Simulation summary

When an interstitial nitrogen atom in ruthenium (Ru) (space group P63/mmc) (in 1 bar NH3 + 1 bar H2, provided no compound precipitates) is calculated with r2SCAN+rVV10 on rescaled r2SCAN geometries (remark: the same calculation in r2SCAN missed its lab check on heats of solution), the log10 of the nitrogen solubility (atoms per host atom) at 100 °C is -31.1, the log10 of the nitrogen solubility (atoms per host atom) at 400 °C is -16.7 and the log10 of the nitrogen solubility (atoms per host atom) at 800 °C is -9.8. When an interstitial nitrogen atom in iridium monosilicide (IrSi) (space group Pnma) (in 1 bar NH3 + 1 bar H2, provided no compound precipitates) is calculated with r2SCAN+rVV10 on rescaled r2SCAN geometries (remark: not checked against measurements), the log10 of the nitrogen solubility (atoms per host atom) at 100 °C is -31.1, the log10 of the nitrogen solubility (atoms per host atom) at 400 °C is -16.9 and the log10 of the nitrogen solubility (atoms per host atom) at 800 °C is -10.1. We ran PBEsol on rescaled r2SCAN geometries on an interstitial nitrogen atom in tungsten (W) (space group Im-3m) (at 1 bar N2, assuming no compound formation) (remark: the same calculation in r2SCAN missed its lab check on heats of solution) and found that its log10 of the nitrogen solubility (atoms per host atom) at 100 °C is -19.6, its log10 of the nitrogen solubility (atoms per host atom) at 400 °C is -12.6 and its log10 of the nitrogen solubility (atoms per host atom) at 800 °C is -9.3. When vacancy-trapped nitrogen in platinum (Pt) (space group Fm-3m) (vacancies in thermal equilibrium, N2 partial pressure of 1 bar, neglecting compound formation) is calculated with PBEsol on rescaled r2SCAN geometries (remark: not checked against measurements; run without spin, though r2SCAN would give the crystal moments; a site further from the vacancy may bind it more), the log10 of the nitrogen solubility (atoms per host atom) at 100 °C is -40.2, the log10 of the nitrogen solubility (atoms per host atom) at 400 °C is -23.8 and the log10 of the nitrogen solubility (atoms per host atom) at 800 °C is -16.1.